r2SCAN+rVV10 predicts that the reaction Ta-O-H* + AlMe3 → Ta-O-AlMe2* + CH4 (next cycle's ligand exchange; following O-H* + TaCl5 → O-TaCl4* + HCl and then O-TaCl4* + H2O → O-TaCl3(OH)* + HCl and then O-TaCl3(OH)* + H2O → O-TaCl2(OH)2* + HCl and then O-TaCl2(OH)2* + H2O → O-TaCl(OH)3* + HCl and then O-TaCl(OH)3* + H2O → O-Ta(OH)4* + HCl; the grafted Ta is bonded to one O and one OH of the surface) on hydroxylated α-cristobalite SiO2(101) (single silanols, 4.9 OH/nm²) (computational cell spanning 1.63 nm^2) has a d(Al–O) of the new bond in the product of 1.81 Å.